elpasolite K2NaFeF6: calculated and measured properties

Lattice constant a
- calculated, PBE+U: 8.46 Å
- calculated, DFT-r2SCAN: 8.27 Å
- calculated, DFT-PBE: 8.462 Å
- experiment: 8.323 Å (elpasolite, X-ray diffraction)